Simulation summary

Boltzmann equation in r2SCAN+U, with Cd's mass set to 65.4 gives CdMnFe4O8 (F-43m) (temperature: 300, grain: 50, mass of: Cd, mass: 65.4) a r2SCAN+U BTE mode-averaged phonon linewidth normalized by frequency at 300 K with mass substitution on one element of 2.22 %, an interband tunnelling share of the lattice thermal conductivity at 300 K (Boltzmann equation, r²SCAN+U, modified mass for one element) of 4.52 %, a 4ph share of the total scattering rate of heat-carrying phonons at 300 K (r2SCAN+U phonon BTE, mass substitution on one element) of 4.8 % and a phonon mean free path at 50% cumulative lattice thermal conductivity at 300 K (BTE, r2SCAN+U, one element's mass changed) of 100.1 nm.

Boltzmann equation in r2SCAN+U, with O's mass set to 32 gives PdNiO₂ (Pmmm) (temperature: 300, mass of: O, mass: 32.0) a r2SCAN+U BTE mode-averaged phonon linewidth normalized by frequency at 300 K with mass substitution on one element of 0.41 %, an interband tunnelling share of the lattice thermal conductivity at 300 K (Boltzmann equation, r²SCAN+U, modified mass for one element) of 0.13 %, a 4ph share of the total scattering rate of heat-carrying phonons at 300 K (r2SCAN+U phonon BTE, mass substitution on one element) of 4.5 % and a phonon mean free path at 50% cumulative lattice thermal conductivity at 300 K (BTE, r2SCAN+U, one element's mass changed) of 97.3 nm.

Boltzmann equation in r2SCAN+U, with Mg's mass set to 61 gives NiMg₃O₄ (Pm3̄m) (temperature: 300, grain: 20, mass of: Mg, mass: 61.0) a r2SCAN+U BTE mode-averaged phonon linewidth normalized by frequency at 300 K with mass substitution on one element of 1.72 %, an interband tunnelling share of the lattice thermal conductivity at 300 K (Boltzmann equation, r²SCAN+U, modified mass for one element) of 1.59 %, a 4ph share of the total scattering rate of heat-carrying phonons at 300 K (r2SCAN+U phonon BTE, mass substitution on one element) of 5.8 % and a phonon mean free path at 50% cumulative lattice thermal conductivity at 300 K (BTE, r2SCAN+U, one element's mass changed) of 228.1 nm.

Boltzmann equation in r2SCAN+U, with O's mass set to 51 gives vanadium monoxide (Pmmn) (temperature: 300, mass of: O, mass: 51.0) a r2SCAN+U BTE mode-averaged phonon linewidth normalized by frequency at 300 K with mass substitution on one element of 0.40 %, an interband tunnelling share of the lattice thermal conductivity at 300 K (Boltzmann equation, r²SCAN+U, modified mass for one element) of 0.00 %, a 4ph share of the total scattering rate of heat-carrying phonons at 300 K (r2SCAN+U phonon BTE, mass substitution on one element) of 15.0 % and a phonon mean free path at 50% cumulative lattice thermal conductivity at 300 K (BTE, r2SCAN+U, one element's mass changed) of 38.8 nm.

Boltzmann equation in r2SCAN+U, with Pd's mass set to 144 gives NiPdB₂O₆ (R3̄) (temperature: 300, mass of: Pd, mass: 144.0) a r2SCAN+U BTE mode-averaged phonon linewidth normalized by frequency at 300 K with mass substitution on one element of 0.78 %, an interband tunnelling share of the lattice thermal conductivity at 300 K (Boltzmann equation, r²SCAN+U, modified mass for one element) of 0.71 %, a 4ph share of the total scattering rate of heat-carrying phonons at 300 K (r2SCAN+U phonon BTE, mass substitution on one element) of 3.3 % and a phonon mean free path at 50% cumulative lattice thermal conductivity at 300 K (BTE, r2SCAN+U, one element's mass changed) of 97.5 nm.

Boltzmann equation in r2SCAN+U, with Mo's mass set to 45 gives MoWO₄ (Cmmm) (temperature: 300, mass of: Mo, mass: 45.0) a r2SCAN+U BTE mode-averaged phonon linewidth normalized by frequency at 300 K with mass substitution on one element of 0.86 %, an interband tunnelling share of the lattice thermal conductivity at 300 K (Boltzmann equation, r²SCAN+U, modified mass for one element) of 0.48 %, a 4ph share of the total scattering rate of heat-carrying phonons at 300 K (r2SCAN+U phonon BTE, mass substitution on one element) of 3.6 % and a phonon mean free path at 50% cumulative lattice thermal conductivity at 300 K (BTE, r2SCAN+U, one element's mass changed) of 70.0 nm.

Boltzmann equation in r2SCAN+U, with Al's mass set to 58.9 gives Al₂MnNiAg₄O₈ (P2/m) (temperature: 300, mass of: Al, mass: 58.9) a r2SCAN+U BTE mode-averaged phonon linewidth normalized by frequency at 300 K with mass substitution on one element of 1.01 %, an interband tunnelling share of the lattice thermal conductivity at 300 K (Boltzmann equation, r²SCAN+U, modified mass for one element) of 1.66 %, a 4ph share of the total scattering rate of heat-carrying phonons at 300 K (r2SCAN+U phonon BTE, mass substitution on one element) of 14.2 % and a phonon mean free path at 50% cumulative lattice thermal conductivity at 300 K (BTE, r2SCAN+U, one element's mass changed) of 47.2 nm.